First-principles data

We ran r2SCAN on LaIr<sub>2</sub>P<sub>2</sub> (P4/nmm, tetragonal) and found that its states at Fermi level with spin-orbit coupling is 0.41 per eV per atom and its cohesive energy with spin-orbit coupling is 5.80 eV/atom.